amorphous InGaZnO4, O atom (bonded to 2 In, 1 Ga and 1 Zn; 2.82 Å from the defect) at an O vacancy (charge +2; the missing O was bonded to 2 Ga and 1 Zn; nearest metals Zn at 1.6 Å, Ga at 2.3 Å, Ga at 2.3 Å, Ga at 2.6 Å and Ga at 3.2 Å) by HSE06 on r2SCAN geometries (remark: such values missed their lab check; a learned potential made the glass) -> C_Q (e²qQ/h) of ¹⁷O 1.31 MHz
amorphous Ga2O3, O atom (bonded to 3 Ga at 1.83 to 1.95 Å) (the lower in coupling of 2 such), defect-free, quenched sample 1 by r2SCAN with semicore states (remark: such values missed their lab check; a learned potential made the glass) -> C_Q (e²qQ/h) of ¹⁷O -4.74 MHz
non-crystalline In–Ga–Zn oxide with [In]:[Ga]:[Zn] = 4:2:3, O atom (bonded to 2 In and 2 Zn at 2.02 to 2.12 Å), defect-free, quenched sample 1 by r²SCAN (remark: such values missed their lab check; a learned potential made the glass) -> C_Q (e²qQ/h) of ¹⁷O 2.29 MHz, η_Q 0.61
non-crystalline In–Ga–Zn oxide with [In]:[Ga]:[Zn] = 1:1:2, O atom (bonded to 1 In and 3 Zn; 2.95 Å from the defect) at an O vacancy (charge +2; the missing O was bonded to 2 In and 2 Zn; nearest metals Zn at 2.1 Å, In at 2.1 Å, In at 2.5 Å, Zn at 2.7 Å and Zn at 3.3 Å) by r²SCAN (remark: such values missed their lab check; a learned potential made the glass) -> C_Q (e²qQ/h) of ¹⁷O -3.44 MHz, η_Q 0.40
non-crystalline In–Ga–Zn oxide with [In]:[Ga]:[Zn] = 1:3:6, O atom (bonded to 1 Ga and 3 Zn; 2.97 Å from the defect) at an O vacancy holding one H (charge +1; as H on metal; the missing O was bonded to 1 Ga and 3 Zn; nearest metals Zn at 1.8 Å, Zn at 1.9 Å, Zn at 2.3 Å, Ga at 2.8 Å and Zn at 3.3 Å) by LAK on r2SCAN geometries (remark: such values missed their lab check; a learned potential made the glass) -> C_Q (e²qQ/h) of ¹⁷O 3.08 MHz
a-Ga-Zn-O (cation ratio Ga:Zn = 1:2), O atom (bonded to 1 Ga and 3 Zn; 3.99 Å from the defect) at interstitial H (charge -1; as H on metal; nearest metals Zn at 1.6 Å, Zn at 1.7 Å, Zn at 2.9 Å, Ga at 3.0 Å and Zn at 3.2 Å) by LAK on r2SCAN geometries (remark: such values missed their lab check; a learned potential made the glass; usually not the lowest form at this charge) -> C_Q (e²qQ/h) of ¹⁷O 2.97 MHz
non-crystalline In–Ga–Zn oxide with [In]:[Ga]:[Zn] = 2:1:2, O atom (bonded to 1 In, 1 Ga and 1 Zn; 1.82 Å from the defect) at interstitial H (charge +1; as a hydroxyl; nearest metals In at 2.5 Å, Zn at 2.7 Å, In at 2.8 Å, Ga at 2.9 Å and In at 3.1 Å) by HSE06 on r2SCAN geometries (remark: such values missed their lab check; a learned potential made the glass) -> C_Q (e²qQ/h) of ¹⁷O 3.76 MHz
amorphous In-Ga-Zn oxide (In:Ga:Zn = 1:3:2), O atom (bonded to 2 Ga and 1 Zn; 2.83 Å from the defect) at interstitial H (charge -1; as H on metal; nearest metals Ga at 1.6 Å, Ga at 2.4 Å, Zn at 2.4 Å, Ga at 2.8 Å and Zn at 2.9 Å) by r²SCAN (remark: such values missed their lab check; a learned potential made the glass; usually not the lowest form at this charge; includes a lasting rearrangement of the glass) -> C_Q (e²qQ/h) of ¹⁷O 4.29 MHz, η_Q 0.36
non-crystalline In–Ga–Zn oxide with [In]:[Ga]:[Zn] = 10:1:1, O atom (bonded to 4 In; 3.29 Å from the defect) at an O vacancy (charge 0; the missing O was bonded to 3 In; nearest metals In at 1.5 Å, In at 1.9 Å, In at 2.6 Å, In at 3.0 Å and In at 3.5 Å) by LAK on r2SCAN geometries (remark: such values missed their lab check; a learned potential made the glass) -> C_Q (e²qQ/h) of ¹⁷O -1.73 MHz
non-crystalline In–Ga–Zn oxide with [In]:[Ga]:[Zn] = 1:4:1, O atom (bonded to 2 In and 2 Ga; to 1 In and 2 Ga without the defect; 3.28 Å from the defect) at an O vacancy holding one H (charge -1; as H on metal; the missing O was bonded to 3 Ga; nearest metals Ga at 1.8 Å, Ga at 2.0 Å, Ga at 2.3 Å, In at 2.8 Å and Ga at 2.9 Å) by HSE06 on r2SCAN geometries (remark: such values missed their lab check; a learned potential made the glass; metals trap two of the electrons, and in HSE06 such forms are almost never as stable as charge +1; includes a lasting rearrangement of the glass) -> C_Q (e²qQ/h) of ¹⁷O 4.37 MHz
a-Ga-Zn-O (cation ratio Ga:Zn = 5:1), O atom (bonded to 3 Ga; 2.81 Å from the defect) at an O vacancy (charge 0; the missing O was bonded to 3 Ga; nearest metals Ga at 1.5 Å, Ga at 1.6 Å, Ga at 2.2 Å, Ga at 3.4 Å and Ga at 3.7 Å) by r²SCAN (remark: such values missed their lab check; a learned potential made the glass) -> C_Q (e²qQ/h) of ¹⁷O 4.51 MHz, η_Q 0.43
amorphous In-Ga-Zn oxide (In:Ga:Zn = 1:1:4), O atom (bonded to 1 In, 1 Ga and 1 Zn; to 1 In, 1 Ga and 2 Zn without the defect; 2.60 Å from the defect) at interstitial H (charge -1; as a hydroxyl; nearest metals Zn at 2.2 Å, Zn at 2.4 Å, Zn at 2.4 Å, Ga at 2.6 Å and In at 2.9 Å) by LAK on r2SCAN geometries (remark: such values missed their lab check; a learned potential made the glass; it may ionize in a larger cell; metals trap two of the electrons, and in HSE06 such forms are almost never as stable as charge +1) -> C_Q (e²qQ/h) of ¹⁷O 4.12 MHz